DFT results

Formula  Symmetry  System  Functional  Remark  Result
F⁻-induced Si–Si bond scission in the silicon model cluster Si(SiH3)(OH)2–SiH3 in water  -  3 further explicit waters, etchant at 1 mol/L, associative path  ωB97M-V/C-PCM//B3LYP-D4  this method missed its lab check; the change with temperature is unreliable  log10 of the Eyring rate per bond in s⁻¹ (80 °C, 1 mol/L of etchant) 5.8
reaction Ir(MeCp)(cod)(g) + 9/2 chd(g) → Ir(s) + 9/2 C6H6(g) + 7 C2H4(g)  -  chd: 1,3-cyclohexadiene, cod: 1,5-cyclooctadiene  ωB97M-V with measured sublimation enthalpies  this method missed its lab check  reaction enthalpy at 298 K 0.81 eV
the gas-phase silylation SnCl2 + Si2H6 → Sn(SiH3)Cl + SiH3Cl  -  -  r²SCAN-D4//ωB97X-D3(BJ)  not checked against measurements  reaction enthalpy at 298 K 52.3 kJ/mol
Ta-doped Σ5 (210)[001] symmetric tilt grain boundary in bcc Mo  -  1.13 solute atoms per nm²  r2SCAN  this method missed its lab check  segregation energy from its most stable site in bulk Mo (negative if bound) (most stable site) -0.13 eV
WOF3/W(110) adsorption system  -  -  optB88-vdW//rev-vdW-DF2  the same calculation in rev-vdW-DF2 missed its lab check  adsorption energy (negative if bound) -4.59 eV; formation energy (against W(s), HF(g), H2O(g) and H2(g)) -4.91 eV
V2GaC MAX phase  -  averaged over orientations, single crystal with fully diffuse surfaces  r²SCAN + a Boltzmann size-effect model  not checked against measurements; its bulk resistivity comes from a calculation that missed its lab check  square-wire resistivity at 295 K (5 nm wide) 52.4 μΩ cm; square-wire resistivity at 295 K (10 nm wide) 38.6 μΩ cm; square-wire resistivity at 295 K (20 nm wide) 31.8 μΩ cm; square-wire resistivity at 295 K (50 nm wide) 28.0 μΩ cm
Pt(OAc) + OAc dissociation channel of the isolated Pt(OAc)2 molecule  -  -  B2GP-PLYP-D3(BJ)//ωB97X-D3(BJ)  not checked against measurements  bond dissociation energy at 0 K 4.80 eV
ZnInGaO4  R3m  interstitial Li  r2SCAN  -  Bader charge of the Li atom (defect charge +1) 0.88 e
the aqueous reaction Cl2 + Ge(OH)2(GeH3)2 → GeH3Cl + GeCl(OH)2(GeH3)  -  undissociated molecules at 1 mol/L in pure water, no explicit solvent  LC-ωPBE-D3(BJ)/SMD//B3LYP-D4  checked against only a few measurements  Gibbs energy of reaction at 25 °C -320.5 kJ/mol
bulk InAs (F-43m) in which 3.12% of the arsenic sites are occupied by sulfur (impurity density 5.6×10²⁰ cm⁻³)  -  periodic array of neutral dopants, at the undoped r2SCAN+rVV10 lattice, no spin-orbit coupling  r2SCAN  not checked against measurements  number of free electrons per dopant 1
zinc-blende BP  F-43m  W on B's site, charge +1, 2 unpaired electrons, no free-carrier scattering, 1e20 defects/cm³  PBEsol (partly with r²SCAN force constants) + T-matrix and Boltzmann transport  the same calculation in r2SCAN missed its lab check on dopants that give free carriers; leaves out scattering by the defect's spin or reorientation; from a small supercell, whose images affect the defect strongly  reduction of the lattice thermal conductivity at 300 K 79 %; added thermal resistivity at 300 K 7.4 m K/kW
ruthenium complex Ru(cyclo-CH2CHCHCHCHCH)(CO)3 adsorbed on the (0001) face of Ru  -  -  optB88-vdW//rev-vdW-DF2  the same calculation in rev-vdW-DF2 missed its lab check; some starts fell apart, so it may be short-lived  formation energy (against Ru(s), CH4(g), H2O(g) and H2(g)) 8.53 eV
an extra Cd atom in amorphous Al2O3  -  charge +1, Fermi level at mid-gap, mean over cells' lowest sites  r²SCAN+rVV10 on r²SCAN geometries  not checked against measurements; a learned potential made the glass  solution energy (against bulk Cd) 1.70 eV; solution energy (against a free Cd atom) 0.37 eV
adsorbed Ir cluster of 3 atoms on alpha-cristobalite SiO2 (101) having 4.9 Si-CH3 terminations per nm²  -  lowest heaped or upright form  r²SCAN+rVV10  -  shortest Ir-Ir distance within the cluster 2.36 Å; shortest distance to a surface H atom 1.81 Å; net Bader charge on the cluster -0.04 e; net Hirshfeld spin moment on the cluster 2.9 μB; adhesion energy against the free cluster frozen in this shape (positive if bound) 1.99 eV
electron-induced heterolysis SnH3(NCO) → SnH3⁺ + NCO⁻ in the gas phase  -  -  B2GP-PLYP-D3(BJ)//ωB97X-D3(BJ)  not checked against measurements  thermochemical threshold energy at 0 K 7.99 eV
gaseous BH3(PMe3)  -  name: trihydrido(trimethylphosphine)boron  B2GP-PLYP-D3(BJ)//ωB97X-D3(BJ)  not checked against measurements  vertical ionization energy 9.94 eV; adiabatic ionization energy 8.67 eV
a single Ru adatom on two layers of pseudomorphic W on Ta(110)  -  -  PBEsol  not checked against measurements; the added element's arrangement is assumed  hopping diffusion barrier in the easiest direction 0.839 eV
γ-ZrH  P42/mmc  -  RPBE//rev-vdW-DF2  not checked against measurements  harmonic enthalpy of formation at 298 K (from solid Zr and H2 gas at 1 bar) -0.340 eV/atom
*CH3CHC → *CH2CHC + *H over Rh(211)  -  -  harmonic transition-state theory on optB88-vdW//rev-vdW-DF2  the same calculation in rev-vdW-DF2 missed its lab check on barriers  log10 of the forward rate constant in s⁻¹ (200 °C) 10.3; log10 of the forward rate constant in s⁻¹ (300 °C) 10.6; log10 of the forward rate constant in s⁻¹ (400 °C) 10.9; log10 of the backward rate constant in s⁻¹ (300 °C, per site at unit coverages) 7.5
rock-salt LaS  Fm-3m  r2SCAN structure  HSE06 + Boltzmann transport with a constant mean free path  the same calculation in r2SCAN missed its lab check; without dispersion, so weakly bound layers or chains may lie too far apart  ordinary weak-field Hall coefficient at 295 K (negative if electron-like) -2.77 ×10⁻¹⁰ m³/C
gaseous InF(NH2)⁻  -  singlet, anion of: amidofluoroindium  ωB97X-D3(BJ)  -  zero-point energy 0.669 eV; lowest harmonic wavenumber 146 cm-1; highest harmonic wavenumber 3618 cm-1
GaN:Ge (P6_3mc, N_Ge = 6.1×10²⁰ cm⁻³, substitutional on 1.39% of the Ga sublattice)  -  periodic array of neutral dopants, at the undoped r2SCAN lattice, no spin-orbit coupling  r2SCAN  not checked against measurements  number of free electrons per dopant 1
SiHCl3 adsorbed on amorphous Si3N4 with 4.3 NH2 and 4.3 NH per nm²  -  coverage 0.86 per nm², intact  r²SCAN+rVV10  one small patch, and a learned potential made the glass; the surface is metastable, as it has a lower form  deformation energy of the surface 0.29 eV; deformation energy of the adsorbate 1.30 eV; interaction energy of the deformed adsorbate and surface -2.37 eV; nonlocal dispersion term of the adsorption energy -0.42 eV; zero-point energy change on adsorption 0.03 eV; highest harmonic wavenumber of the adsorbate 2304 cm-1
non-crystalline In-Ga oxide of metal composition In:Ga = 2:1  -  24 Ga atoms, defect-free, quenched sample 1  HSE06 on r²SCAN geometries  such values missed their lab check; a learned potential made the glass  mean size of the quadrupole coupling C_Q of ⁷¹Ga (over all) 18.7 MHz; mean size of the quadrupole coupling C_Q of ⁷¹Ga (over the 15 bonded to 4 O) 18.7 MHz; mean size of the quadrupole coupling C_Q of ⁷¹Ga (over the 9 bonded to 5 O) 18.7 MHz